Simulation summary

Ge2CO2 [I-4m2] by LDA+U -> mean electron effective mass 0.25 electron masses
ordered BaZr₀.₅Ti₀.₅O₃ [Pmm2], (001)-plane biaxial strain: -2.25% by DFT (PBE) -> mean electron effective mass 0.73 electron masses
wurtzite MgTe [P63mc], +3% biaxial strain in the (10-10) plane, other dimensions held by DFT (PBEsol) -> mean electron effective mass 0.16 electron masses
SnTi₂Pb₃O₉ [Cm] by r²SCAN+rVV10 (remark: doubtful) -> mean electron effective mass 1.49 electron masses
Ga5AlN6 [R3], +1% uniaxial strain along [0001], other dimensions held by DFT (PBEsol) -> mean electron effective mass 0.19 electron masses
double perovskite InAgCs₂F₆ by DFT (PBE) -> mean electron effective mass 0.44 electron masses
ordered Mg₀.₂₅Cd₀.₂₅Zn₀.₅Te [Cm], (001)-plane biaxial strain: +2.25% by PBE+D3(BJ) -> mean electron effective mass 0.10 electron masses
SrLa2ZrO6 [P21/c] by DFT (PBE) -> mean electron effective mass 1.04 electron masses
potassium trichlorocadmate [Pm3̄m] by optB88-vdW -> mean electron effective mass 0.23 electron masses
α-quartz SiO2 [P3121], -1.5% biaxial strain in the (0001) plane, other dimensions held by r²SCAN+rVV10 -> mean electron effective mass 0.48 electron masses [experiment: SiO2 (amorphous): electron mass = 0.5 m_e (film, tunnelling effective mass, thermally grown thin oxide, Fowler-Nordheim tunnelling)]
dicopper sulfide [P4₃2₁2], ε_[110] = +1%, uniaxial by DFT-LDA -> mean electron effective mass 0.25 electron masses
ordered Mg₀.₄Zn₀.₆O [R3m], ε_[0001] = -3%, uniaxial by DFT (PBE) -> mean electron effective mass 0.23 electron masses
ordered Cs₀.₅K₀.₅YCdN₂ [I4̄2m], (001)-plane biaxial strain: -0.8% by DFT (PBEsol) (remark: doubtful: the gap is so narrow that the bands may be inverted) -> mean electron effective mass 0.24 electron masses
Zr₂HfO₆ [P3̄m1], under 8 GPa pressure by GLLB-SC (remark: doubtful) -> mean electron effective mass 1.12 electron masses
CsRbSnI6 [F-43m] by r²SCAN+D3(BJ) (remark: doubtful: the gap is so narrow that the bands may be inverted) -> mean electron effective mass 0.21 electron masses
magnesium selenide [P6₃mc] by DFT (PBE) -> mean electron effective mass 0.19 electron masses
ordered HfS₀.₅Se₁.₅ [P3̄m1], 25% unlike-species pairs, P3̄m1 ordering by r2SCAN meta-GGA -> mean electron effective mass 0.47 electron masses
GeSc₂Se₂Te₂ [I4̄m2], ε_[100] = +1.5%, uniaxial by r2SCAN meta-GGA -> mean electron effective mass 0.40 electron masses
GaCu₂BTe₄ [I4̄] by r2SCAN meta-GGA -> mean electron effective mass 0.38 electron masses
ordered W₀.₅Mo₀.₅S₁.₂₅Se₀.₇₅ [Pm], ε_[100] = -2.4%, uniaxial by GFN1-xTB (tight binding) -> mean electron effective mass 1.00 electron masses
BNT [P4mm], (001)-plane biaxial strain: +0.5% by PW91 (remark: doubtful) -> mean electron effective mass 0.88 electron masses
CrInO₃ [R3c] by WC -> mean electron effective mass 0.37 electron masses
ordered Mg₀.₅Zn₀.₅FeF₅ [C2] by r2SCAN meta-GGA (remark: not the ground state; doubtful) -> mean electron effective mass 5.36 electron masses
InGaAl2N4 [Pm], +2.4% biaxial strain in the (010) plane by DFT (PBEsol) -> mean electron effective mass 0.18 electron masses